Ba₂CaRu₃O₉ (R3̄m, rhombohedral) / DFT (PBEsol) / V/N: 13.0 Å3/atom
BaPbUCoO₆ (P4/nmm, tetragonal) / SevenNet-0 (machine-learned potential) / V/N: 15.4 Å3/atom